ordered Hf0.5Ti0.5I3 in C2/m was studied in r2SCAN+U+rVV10, where its mean net atomic charge of Hf from Bader analysis equals 2.02 e, its mean net atomic charge of Ti from Bader analysis equals 1.40 e and its mean net atomic charge of I from Bader analysis equals -0.57 e.

Within DFT (r2SCAN), Rh2RuNi in P4/mmm is found to have a μ_Ni of 0.85 Bohr magnetons, a μ_Ru of -0.08 Bohr magnetons and a μ_Rh of 0.23 Bohr magnetons.

AuSr2As in R-3m was studied in r2SCAN+rVV10, where its conduction-band effective mass equals 0.26 m_e.

Within hybrid DFT (HSE06), AgCo2F6 in P-1 is found to have a theoretical energy band gap of 0.77 eV.

Within DFT (r2SCAN), Hf3Cu2Zn9 in Immm is found to have a formation enthalpy of -0.20 eV atom⁻¹.

Ni6CrSb in P4/mmm was studied in DFT (r2SCAN), where its average volume per atom equals 11.8 Å³ per atom.

InCuI4 in I-4 was studied in r2SCAN+rVV10 shifted to the HSE06 gap, where its static index of refraction (electronic only) equals 2.21, its optical permittivity ε_opt equals 4.87, its refractive index n (λ = 589 nm) equals 2.38, its static electronic birefringence equals 0.031, its birefringence at 589 nm equals 0.065 and its direct absorption onset at α = 1 μm⁻¹ equals 2.45 eV.

PtRh3Se8 in C2/m was studied in r2SCAN+rVV10, where its mean Pt Bader volume equals 17.7 Å^3, its mean Rh Bader volume equals 15.4 Å^3 and its mean Se Bader volume equals 21.5 Å^3.